First-principles data

Cs₃GeF₇ (space group P4/mbm), neutral native Cs interstitial, 44-atom cell / DD-RSH-CAM / calculated gap between filled and empty levels: 5.511 eV / net spin moment of the cell: 1 μB / largest spin moment on one atom: 0.227 μB